HSE06-D3(BJ)//r2SCAN+rVV10 with a ωB97M-V cluster correction gives the reaction GaCH3(g) + H* → GaH(CH3)* (insertion in a surface bond) at a surface Si atom on (110)-oriented Si surface capped with H atoms (in-plane supercell area of 1.25 nm²) (remark: not checked against measurements) an activation energy from the adsorbed state of 0.82 eV, a transition-state energy relative to the separated reactants of 0.42 eV, a reverse barrier height of 1.58 eV and an overall kinetic barrier (largest E_later − E_earlier over all pairs of states) of 0.82 eV.
r2SCAN+rVV10 gives the reaction SiMe3(NEt2) → SiMe3* + NEt2* (SiMe3(NEt2) = (diethylamino)trimethylsilane) on OH-terminated amorphous HfO2 (6.7 OH nm⁻²) (A = 1.19 nm² per cell) (remark: this method missed its lab check on barriers; one patch of a glass that a learned potential made) an activation barrier from the adsorbed state of 1.57 eV and a transition-state energy relative to the separated reactants of 0.46 eV.
rev-vdW-DF2//r2SCAN+rVV10 predicts that the reaction O-H* + HfCpCl3 → O-Hf(C5H5)Cl2* + HCl (HfCpCl3 = trichloro(cyclopentadienyl)hafnium) on OH-terminated amorphous SiO2 (4.1 OH nm⁻²) (A = 1.45 nm² per cell) (remark: r2SCAN+rVV10 missed its lab check on barriers; a lower path may exist; one patch of a glass that a learned potential made; the slab has a lower form) has an activation barrier from the adsorbed state of 0.53 eV and a transition-state energy relative to the separated reactants of -0.32 eV.
r2SCAN+rVV10 gives the reaction NH2* → NH* + H* (decomposition of an adsorbed fragment; the group's H moves to a surface C atom that is bonded to its site) at two bonded surface atoms (Si-NH2 and bare C) on otherwise H-passivated 4H-SiC(11-20) (A = 1.07 nm² per surface cell) (remark: this method missed its lab check on barriers) an activation energy barrier (E_a) of 2.23 eV and a reverse reaction barrier of 1.82 eV.
RPBE//r2SCAN+rVV10 gives the reaction H2 → H* + H* on pristine NiSi(010) in the Pnma setting, where b is the smallest lattice parameter (A = 1.13 nm² per cell) (remark: r2SCAN+rVV10 missed its lab check on barriers; the slab has a lower form) an activation barrier from the adsorbed state of 0.47 eV and a transition-state energy relative to the separated reactants of 0.49 eV.
rev-vdW-DF2//r2SCAN+rVV10 gives the reaction CF3C2H4SH → C3H4F3S* + H* (by S-H scission, with the H going to the surface's N) on pristine (100) surface of TiN (A = 1.16 nm² per cell) (remark: r2SCAN+rVV10 missed its lab check on barriers) an activation barrier from the adsorbed state of 0.20 eV and a transition-state energy relative to the separated reactants of -0.62 eV.
RPBE//r2SCAN+rVV10 gives the etch step (*Si)2(*SiH)GeH + HF(g) → (*Si)2GeHF + *SiH2 (HF breaking the Ge-Si dimer bond) on Si0.5Ge0.5(100)-(2×1), with one H on each dimer atom (at a site where one Ge atom starts bonded to H at 1.54, Si at 2.40, Si at 2.41, Si at 2.44 Å, 1.22 nm² cell) (remark: r2SCAN+rVV10 missed its lab check on barriers; one random arrangement of the alloy) an activation energy from the adsorbed state of 1.49 eV, a transition-state energy relative to the separated reactants of 1.53 eV, an E_a,rev of 1.57 eV and an overall barrier height, max(E_j − E_i) for state j after state i of 1.53 eV.
ωB97M-V//r2SCAN+rVV10 with a CCSD(T) cluster correction gives the reaction C2H4(g) → C2H4* (addition to dangling bonds; one C atom bonds to the bare site) at a bare C atom on diamond (111) (H-terminated apart from the reacting site) (H* on an C next to the site, 0.88 nm² cell) (remark: r2SCAN+rVV10 missed its lab check on barriers; a barrierless path may exist) an activation energy from the adsorbed state of 0.37 eV, a transition-state energy relative to the separated reactants of 0.15 eV, a reverse reaction barrier of 0.82 eV and an overall kinetic barrier (largest cumulative energy climb between any state and a later one) of 0.37 eV.
HSE06-D3(BJ)//r2SCAN+rVV10 with a ωB97M-V cluster correction predicts that the etch step (*N)2(*NH)SiF + HF(g) → (*N)2SiF2···*NH2 (HF adding across the Si-N back bond (to *NH); biaxially strained by -2%) on NH2/NH-terminated β-Si3N4(0001) (6.0 NH2/nm², 6.0 NH/nm²) (simulation cell of 1.44 nm²) (remark: r2SCAN+rVV10 missed its lab check on barriers; a lower path may exist) has an activation energy from the adsorbed state of 1.29 eV, a transition-state energy relative to the separated reactants of 0.84 eV and an activation energy of the reverse reaction of 0.58 eV.
rev-vdW-DF2//r2SCAN+rVV10 gives the etch step *CoCl2 + *Cl → CoCl3(g) (the Co is an adatom, and takes Cl from the terrace) on Co(0001) + 7.1 Cl nm⁻² (terrace) (surface area of 0.84 nm² per cell) (remark: not checked against measurements) an E_TS − E_IS of 0.19 eV and a reverse barrier from the adsorbed products of 0.22 eV.
RPBE//r2SCAN+rVV10 gives the etch step (*Ge)2(*GeBr)GeBr → the surface without it + GeBr2(g) (GeBr2 leaving, with its neighbour's Br) on dimer-reconstructed Ge(100)-(2×1) surface with each dimer atom capped by one Br (surface area of 1.28 nm² per cell) (remark: r2SCAN+rVV10 missed its lab check on barriers; for the first to leave a perfect terrace) a forward activation energy of 1.90 eV, a reverse barrier from the adsorbed products of -0.07 eV and an overall barrier including desorption (largest rise from any state to a later one) of 1.96 eV.
rev-vdW-DF2//r2SCAN+rVV10 gives the reaction SiCl4 → SiCl3* + Cl* on OH-terminated amorphous Al2O3 (7.2 OH nm⁻²) (A = 1.11 nm² per cell) (remark: r2SCAN+rVV10 missed its lab check on barriers; a higher saddle may lie on the way; includes a surface proton's move; one patch of a glass that a learned potential made; other bonds change too; the slab has a lower form) an activation barrier from the adsorbed state of 0.22 eV.
r2SCAN+rVV10 gives the reaction RuO4 → RuO4* (between the inhibitors) at a full inhibitor layer of 1-hexyne (bound by BuCCH → C6H9* + ½ H2; 6.1 per nm²) on pristine Cu(111) (A = 1.48 nm² per cell) (remark: not checked against measurements; the adsorbed precursor is ionized, so this holds only at about one per cell; the inhibitors move aside, over an unknown barrier; the top may be a constrained point on the way into the layer) an activation barrier from the adsorbed state of 1.05 eV.
RPBE//r2SCAN+rVV10 predicts that the etch step *Al + *NH2 + HF(g) + HF(g) → *Al-F + HF(g) + NH3(g) (HF turning NH2 into NH3, with a second HF as the proton's relay) on NH2/NH3-terminated AlN(0001) (3:1 ratio, all topmost Al sites occupied) (simulation cell of 1.00 nm²) (remark: not checked against measurements; a higher saddle may lie on the way; the polar slab has an unscreened field; the saddle covers only a later part of the step) has a reaction barrier relative to the initial structure of the pathway of 2.12 eV and a transition-state energy relative to the separated reactants of 1.14 eV.
RPBE//r2SCAN+rVV10 predicts that the reaction Ru(EtCp)2 → Ru(EtCp)* + EtCp* (Ru(EtCp)2 = bis(ethylcyclopentadienyl)ruthenium) on ruthenium (0001) with 100% of its fcc hollows filled by adsorbed H (A = 1.01 nm² per cell) (remark: r2SCAN+rVV10 missed its lab check on barriers; crowded by its periodic images; the saddle may be that of another motion) has an activation barrier from the adsorbed state of 2.92 eV and a transition-state energy relative to the separated reactants of 3.20 eV.